First-principles data

Crystal & Symmetry & Case & Method & Result \\
\hline
spinel CuCr$_{2}$Se$_{4}$ & - & neutral missing chromium atom (VCr), μ_Cr at the Cr-rich limit & r2SCAN & E$_{f}$ (unrelaxed) 4.19 eV \\
famatinite Cu3SbS4 & I-42m & neutral Sb vacancy, Sb-rich & r2SCAN & E$_{f}$ (unrelaxed) 3.12 eV \\
Ti$_{3}$Sn$_{2}$O$_{10}$ & Cmm2, no. 35 & neutral missing titanium atom (VTi), 2b site (0, 0.5, 0.09), under Ti-rich conditions & r2SCAN & E$_{f}$ (unrelaxed) 17.09 eV; change in net magnetisation 2 Bohr magnetons \\
Sc$_{3}$MnAl$_{3}$Si$_{2}$ & P$\bar{6}$2m, no. 189 & neutral missing aluminum atom (VAl), μ_Al at the Al-rich limit & r2SCAN & E$_{f}$ (unrelaxed) 2.41 eV \\
half-Heusler ZrRuSb & - & neutral missing zirconium atom (VZr), μ_Zr at the Zr-rich limit & r2SCAN & E$_{f}$ (unrelaxed) 3.24 eV \\
Ti$_{9}$SnO$_{20}$ & C2/m, no. 12 & neutral missing titanium atom (VTi), 4i, frac. coords. 0.4 0 0.91, μ_Ti at the Ti-rich limit & r2SCAN & E$_{f}$ (unrelaxed) 17.48 eV; change in net magnetisation 2 Bohr magnetons \\
CaSn$_{2}$O$_{5}$ & P$\bar{1}$, no. 2 & neutral missing tin atom (VSn), 2i, frac. coords. 0.37 0.74 0.76, μ_Sn at the Sn-rich limit & r2SCAN & E$_{f}$ (unrelaxed) 11.87 eV; change in net magnetisation 2 Bohr magnetons \\
CaZnSi$_{2}$O$_{6}$ clinopyroxene & - & neutral missing zinc atom (VZn), μ_Zn at the Zn-rich limit & r2SCAN & E$_{f}$ (unrelaxed) 8.14 eV \\
Hf$_{3}$Cu$_{4}$Ge$_{2}$ & P$\bar{6}$2m, no. 189 & neutral missing germanium atom (VGe), μ_Ge at the Ge-rich limit & r2SCAN & E$_{f}$ (unrelaxed) 3.45 eV \\
Sc4Pt3Cu & R-3m & neutral Sc vacancy, site 6c at 0 0 0.13, Sc-rich & r2SCAN & E$_{f}$ (unrelaxed) 3.04 eV \\
CrNb$_{3}$S$_{6}$ & P6$_{3}$22, no. 182 & neutral missing niobium atom (VNb), 4f position, fractional coordinates 1/3, 2/3, 0.5, niobium-rich environment & r2SCAN & E$_{f}$ (unrelaxed) 5.30 eV \\
Tb$_{2}$Pd$_{2}$Pb & P4/mbm, no. 127 & neutral missing lead atom (VPb), μ_Pb at the Pb-rich limit & r2SCAN & E$_{f}$ (unrelaxed) 2.33 eV \\
ε-tricopper antimonide & - & neutral missing antimony atom (VSb), μ_Sb at the Sb-rich limit & r2SCAN & E$_{f}$ (unrelaxed) 1.33 eV \\
Ba$_{3}$Sc(CO$_{3}$)F$_{7}$ & Cmcm, no. 63 & neutral missing carbon atom (VC), μ_C at the C-rich limit & r2SCAN & E$_{f}$ (unrelaxed) 10.15 eV \\
LaBiO$_{4}$ & C2/c, no. 15 & neutral missing lanthanum atom (VLa), μ_La at the La-rich limit & r2SCAN & E$_{f}$ (unrelaxed) 16.40 eV \\
LaPd$_{2}$Ga$_{2}$ & P4/nmm, no. 129 & neutral missing lanthanum atom (VLa), μ_La at the La-rich limit & r2SCAN & E$_{f}$ (unrelaxed) 4.11 eV \\